## monoclinic Mg2AgZnHg2 in #12
DFT (r2SCAN) results
formation energy from the elements: -0.05 eV per atom

## triclinic KTlCu2Br3Cl in #1
DFT (r2SCAN) results
formation energy from the elements: -1.02 eV per atom